Relaxed structures from a DFT study of Te on As's site next to interstitial H in AlAs (F-43m)

They can include metastable forms, forms that only their symmetry keeps from distorting, and reference structures, such as a clean host or a free molecule. Many lattices were held, and may come from another functional. Learned potentials proposed many of the starting structures, and made any amorphous part.

A supercell with the defect (108 Al, 107 As, 1 H and 1 Te atoms), relaxed in r2SCAN:
217
Lattice="0 0 17.0359 0 17.0361 0 -17.0361 0 0" pbc="T T T"
Al -5.694 -0.001 0.001
Al -8.52 2.841 -0.001
Al -2.838 2.854 0
Al -11.354 5.683 -0.001
Al -5.68 5.68 -0.002
Al -14.184 8.527 0.012
Al -8.523 8.514 -0.001
Al -11.366 11.344 0.011
As -15.575 12.736 1.325
As -15.599 1.443 1.419
As -9.935 1.422 1.418
As -4.279 1.438 1.409
As -12.769 4.265 1.423
As -7.104 4.265 1.417
As -1.42 4.267 1.419
As -15.613 7.095 1.412
As -9.935 7.097 1.42
As -4.262 7.097 1.419
As -12.784 9.946 1.444
As -7.105 9.929 1.421
As -1.418 9.926 1.42
As -9.933 12.772 1.413
As -4.284 12.759 1.421
As -12.765 15.615 1.421
As -7.106 15.617 1.419
Te -1.326 15.522 1.513
Al -14.17 0.018 2.831
Al -8.521 0.005 2.843
Al -11.349 2.845 2.842
Al -5.693 2.853 2.844
Al 0 2.854 2.839
Al -14.193 5.682 2.84
Al -8.52 5.68 2.841
Al -2.844 5.682 2.843
Al -17.033 8.499 2.842
Al -11.359 8.519 2.834
Al -5.684 8.51 2.842
Al -2.857 11.331 2.831
Al -8.52 11.354 2.841
Al -11.337 14.194 2.842
Al -5.693 14.197 2.839
Al -2.921 0.081 2.915
Al -14.227 11.387 2.877
Al -16.556 13.717 3.319
As -12.763 1.431 4.262
As -7.102 1.425 4.261
As -1.419 1.444 4.277
As -15.612 4.261 4.261
As -9.934 4.262 4.261
As -4.264 4.263 4.261
As -12.77 7.093 4.26
As -7.101 7.094 4.261
As -1.426 7.093 4.263
As -15.618 9.897 4.258
As -9.934 9.93 4.26
As -4.268 9.925 4.262
As -1.513 12.736 4.3
H -15.593 12.756 4.282
As -12.737 12.777 4.258
As -7.099 12.775 4.261
As -9.933 15.623 4.264
As -4.284 15.615 4.277
As -15.575 15.711 4.3
Al -16.998 11.387 5.649
Al -14.227 14.158 5.648
Al -5.697 0.008 5.693
Al -0.008 0.018 5.705
Al -14.195 2.839 5.681
Al -8.522 2.841 5.683
Al -2.847 2.858 5.694
Al -17.034 5.681 5.682
Al -11.355 5.678 5.681
Al -5.68 5.683 5.684
Al -14.194 8.505 5.68
Al -8.517 8.516 5.681
Al -2.828 8.527 5.691
Al -11.344 11.355 5.681
Al -5.678 11.355 5.681
Al -8.52 14.195 5.682
Al -2.857 14.205 5.705
Al -11.367 17.024 5.691
As -15.614 1.428 7.112
As -9.94 1.417 7.099
As -4.262 1.422 7.102
As -12.776 4.259 7.098
As -7.099 4.26 7.1
As -1.418 4.267 7.107
As -15.616 7.095 7.106
As -9.938 7.099 7.101
As -4.257 7.1 7.099
As -12.78 9.94 7.096
As -7.098 9.935 7.1
As -1.394 9.944 7.092
As -15.618 12.778 7.139
As -9.934 12.776 7.105
As -4.268 12.774 7.111
As -12.785 15.591 7.089
As -7.105 15.615 7.106
As -1.418 15.616 7.109
Al -8.523 0.001 8.522
Al -2.84 0.002 8.522
Al -17.033 2.845 8.526
Al -11.357 2.838 8.518
Al -5.681 2.842 8.521
Al -14.194 5.678 8.519
Al -8.519 5.68 8.519
Al -2.841 5.683 8.522
Al -11.36 8.521 8.515
Al -5.677 8.517 8.519
Al -0.005 8.519 8.516
Al -2.828 11.345 8.509
Al -14.194 11.355 8.531
Al -8.517 11.355 8.52
Al -17.033 14.194 8.537
Al -11.359 14.202 8.517
Al -5.684 14.194 8.525
Al -14.184 17.024 8.509
As -12.777 1.418 9.935
As -7.101 1.421 9.937
As -1.419 1.422 9.937
As -15.613 4.262 9.942
As -9.938 4.259 9.938
As -4.26 4.26 9.939
As -12.775 7.099 9.937
As -7.099 7.099 9.936
As -1.417 7.097 9.938
As -15.616 9.93 9.941
As -9.938 9.935 9.937
As -4.257 9.937 9.935
As -12.77 12.776 9.943
As -7.1 12.775 9.941
As -1.426 12.773 9.942
As -15.613 15.624 9.941
As -9.935 15.616 9.938
As -4.261 15.617 9.939
Al -17.032 0.005 11.354
Al -11.354 0.001 11.353
Al -5.68 0.001 11.355
Al -14.192 2.841 11.353
Al -8.518 2.841 11.357
Al -2.84 2.841 11.355
Al -11.356 5.68 11.356
Al -5.68 5.679 11.356
Al 0.002 5.68 11.355
Al -14.194 8.516 11.358
Al -8.519 8.516 11.356
Al -2.841 8.514 11.352
Al -17.034 11.354 11.354
Al -11.355 11.355 11.358
Al -5.68 11.352 11.353
Al -14.193 14.196 11.354
Al -8.52 14.195 11.355
Al -2.844 14.193 11.354
As -15.614 1.425 12.773
As -9.937 1.421 12.775
As -4.261 1.424 12.775
As -12.775 4.26 12.776
As -7.097 4.259 12.776
As -1.423 4.264 12.772
As -15.613 7.094 12.774
As -9.938 7.098 12.777
As -4.26 7.097 12.775
As -12.776 9.938 12.777
As -7.099 9.936 12.776
As -1.418 9.929 12.769
As -15.612 12.775 12.775
As -9.935 12.774 12.774
As -4.265 12.775 12.773
As -12.769 15.613 12.77
As -7.104 15.619 12.771
As -1.42 15.617 12.769
Al -14.181 0.007 14.178
Al -8.52 0.001 14.194
Al -2.838 -0.001 14.181
Al -11.354 2.842 14.194
Al -5.68 2.84 14.195
Al -17.031 2.853 14.182
Al -14.192 5.683 14.195
Al -8.518 5.679 14.195
Al -2.84 5.681 14.194
Al -17.033 8.51 14.191
Al -11.357 8.517 14.197
Al -5.681 8.514 14.193
Al -2.847 11.341 14.178
Al -14.195 11.355 14.197
Al -8.522 11.352 14.195
Al -11.349 14.194 14.191
Al -5.693 14.191 14.182
Al 0 14.197 14.182
As -12.773 1.422 15.614
As -7.102 1.421 15.614
As -1.428 1.438 15.598
As -15.614 4.263 15.611
As -9.937 4.261 15.615
As -4.261 4.261 15.612
As -12.776 7.1 15.618
As -7.101 7.098 15.615
As -1.419 7.098 15.614
As -15.614 9.924 15.607
As -9.94 9.936 15.619
As -4.262 9.934 15.614
As -12.764 12.774 15.605
As -7.102 12.775 15.611
As -1.419 12.758 15.592
As -15.599 15.617 15.592
As -9.935 15.618 15.614
As -4.279 15.627 15.598
Al -11.353 0.002 17.034
Al -16.96 0.081 16.955
Al -14.182 2.857 17.029
Al -17.032 5.682 17.031
Al -2.841 8.514 17.034
Al -5.697 11.342 17.028
Al -0.008 11.331 17.018
Al -2.921 14.12 16.954
Al -14.17 14.205 17.018
Al -8.521 14.193 17.031
